interstitial-type B defect near the boundary of a SiO2 layer on Si3N4, 1.1 Å into the amorphous Si3N4 from interface 2, bonded to 1 N + 2 O at charge +3, bonded to 1 N + 1 O + 1 Si at charge -1 by HISS (remark: one site in one model; a metastable level in HSE06; includes a wider rearrangement of the stack; not converged with the cell's size; the same calculation in HSE06 missed its lab check) => defect level (0/-1) above E_V of a-Si3N4 1.81 eV